Compound	Symmetry	Theory	Resistivity × MFP, worst axis [×10⁻¹⁶ Ω m²]
W3Rh3Pt2	Pmmm	r²SCAN	18.7